First-principles data

## Ag2TlAlS4 [No. 82], Hg_Ag center (site 1 of 2), substituted fraction x = 1/8
DFT-r2SCAN results
a: 5.848 Å
c: 11.11 Å
mean distance between the dopant and its 4 nearest neighbours: 2.581 Å
atomic volume change ΔΩ/Ω0: 1.726 %

## MnTiVSe4 [No. 1]
DFT-HSE06 results
a: 7.131 Å
cell length b: 7.330 Å
c: 7.299 Å